Calculated properties

formula & space group & theory & result & measured \\
\hline
Li12Ca4La & P-6m2, #187 & r2SCAN meta-GGA & theoretical density 1.35 g/cc; ΔE vs. competing phases 58 meV atom⁻¹; cohesive energy (E_coh) 1.79 eV/atom; Fermi-level density of states 0.68 per eV per atom & - \\
TlFe(SO4)2 & C2/m, #12 & r2SCAN+U & computed smallest direct gap 2.33 eV & - \\
CsGeBr2F & Cm, #8 & r2SCAN meta-GGA & shear modulus 5 GPa; Young's modulus E 13 GPa & - \\
Hf3Pt2Ge3 & Cmcm, #63 & r2SCAN meta-GGA & theoretical density 13.64 g/cc; cohesive energy (E_coh) 6.10 eV/atom; Fermi-level density of states 0.40 per eV per atom & - \\
CaB2Se4 & Cccm, #66 & r2SCAN+rVV10 & volume per atom 20.7 Å³/atom & - \\
MnMoO4 & F-43m, #216 & r2SCAN meta-GGA & theoretical density 2.20 g/cc; ΔE vs. competing phases 83 meV atom⁻¹; cohesive energy (E_coh) 5.45 eV/atom & MnMoO4 (monoclinic, C2/m): density = 4.05 g/cm³ (298 K) \\
Tl2WO4 & Fd-3m, #227 & r2SCANh & volume per atom 19.2 Å³/atom & - \\
TmIr2B & P6222, #180 & GGA-PBE & theoretical density 15.03 g/cc; ΔE vs. competing phases 63 meV atom⁻¹; Fermi-level density of states 0.59 per eV per atom & - \\
LiBaAlF6 & F-43m, #216 & r2SCAN meta-GGA & electronic dielectric permittivity εel (r2SCAN meta-GGA) 2.11 & - \\
Li3Y2As2P & R-3m, #166 & HSE06 hybrid DFT & computed smallest direct gap 1.23 eV & - \\
thortveitite-type Mn2P2O7 & C2/m, #12 & r2SCAN+rVV10 & net magnetic moment μ 0.00 Bohr magnetons per atom & - \\
Na2LiAs & P63/mmc & r2SCAN+rVV10 & computed smallest direct gap 1.04 eV & - \\